DFT results

Compound  Space group  Case  Theory  Remark  Result
orthorhombic CsRbSiBrI<sub>5</sub>  Imm2, No. 44  under biaxial strain of +1.6% in the (001) plane  GLLB-SC  -  mean electron effective mass 0.38 m_e
orthorhombic ScBa<sub>2</sub>Cu<sub>3</sub>O<sub>7</sub>  Pmmm, No. 47  -  DFT-PBEsol  -  density 6.367 g/cm³; mean distance to the nearest neighbour 2.041 Å; lattice constant a 3.721 Å; lattice constant b 3.817 Å; lattice constant c 11.43 Å; mean distance from the Sc site to its 8 nearest neighbours 2.287 Å
orthorhombic Sn<sub>5</sub>Ge  F222, No. 22  under biaxial strain of -3% in the (001) plane  GFN1-xTB (tight binding)  -  energy relative to the unstrained cell 22.11 meV/atom; mean in-plane stress, positive in tension -5.577 GPa
rhombohedral lithium hexafluorophosphate  R-3, No. 148  -  DFT-PBEsol  -  lowest optical phonon at the zone centre (negative if imaginary) 82.38 cm⁻¹; mean electronic relative permittivity 1.923; long-wavelength refractive index (mean over directions) 1.387; birefringence (extraordinary less ordinary index) 0.001
InGaS2  P-6m2  at 0.5 GPa  DFT (LDA)  -  calculated smallest direct gap 1.008 eV
triclinic MnReS<sub>4</sub>  P-1, No. 2  uniaxial strain ε = -2.25% along [001]  PBE+D3(BJ)  -  longest distance from S to its first shell of neighbours 2.462 Å; mean transverse strain 0.532 %
tetragonal MgLaAlO<sub>4</sub>  I4mm, No. 107  -  DFT-PBEsol  -  hole mass (harmonic mean over directions) 1.994 m_e
rutile chromium dioxide  -  uniaxial strain ε = +1.5% along [001]  SevenNet-0 (machine-learned potential)  -  energy relative to the unstrained cell 1.289 meV/atom; uniaxial stress, positive in tension 2.742 GPa
rhombohedral ordered Cs<sub>0.5</sub>Rb<sub>0.5</sub>F  R-3m, No. 166  -  RPBE  -  formation energy -2.5 eV/atom
tetragonal CdSnO<sub>2</sub>  P4mm, No. 99  under 4.5 GPa  LDA (VWN)  doubtful: the gap is so narrow that the bands may be crossed or inverted  calculated band gap 0.1 eV
Ta2NbPC2  Pm  -  DFT-PBEsol  -  mean distance from the C site to its 5 nearest neighbours 2.177 Å
Si3CSn2  P3m1  -  SCAN  doubtful: the average over energy may be far from the value at the Fermi level itself, and can even change the other way  density of states within about 0.2 eV of the Fermi level 0.099 states/eV per atom